| Formula | Space group | Case | Functional | Remark | Result |
|---|---|---|---|---|---|
| BN | F-43m | H interstitial, neutral, 1 unpaired electron, 1e20 defects/cm³ | HSE06 (partly with r2SCAN force constants) + T-matrix and Boltzmann transport | the same calculation in r2SCAN missed its lab check; leaves out scattering by the defect's spin or reorientation; from a small supercell, whose images affect the defect strongly | mean phonon-defect scattering rate at 3 THz (force-constant perturbation only) 0.045 ns⁻¹; mean phonon-defect scattering rate at 4 THz (force-constant perturbation only) 0.15 ns⁻¹; mean phonon-defect scattering rate at 6 THz (force-constant perturbation only) 0.98 ns⁻¹; mean phonon-defect scattering rate at 8 THz (force-constant perturbation only) 4.6 ns⁻¹; mean phonon-defect scattering rate at 12 THz (force-constant perturbation only) 91 ns⁻¹; mean phonon-defect scattering rate at 16 THz (force-constant perturbation only) 74 ns⁻¹ |
| an isolated pair of neutral Zr and Pb atoms | - | lowest electronic state found, head-on collision, by centre-of-mass energy | scalar-relativistic ωB97M-V | not checked against measurements; lacks spin-orbit coupling, which matters here | apsis of the collision at 1 eV 2.173 Å; apsis of the collision at 3 eV 2.050 Å; apsis of the collision at 10 eV 1.831 Å; apsis of the collision at 30 eV 1.571 Å; apsis of the collision at 100 eV 1.260 Å |
| CH3CHC(ads) → CH3CC(ads) + H(ads) on CoAl(110) with mixed Al/Co termination | - | - | optB88-vdW//rev-vdW-DF2 | not checked against measurements | ΔE_r (each adsorbed species calculated separately) -0.13 eV |
| electron-impact polar dissociation of InH gas to H⁻ + In⁺ | - | - | r2SCAN-D4//ωB97X-D3(BJ) | not checked against measurements | thermochemical reaction threshold ΔE(0 K) 7.65 eV |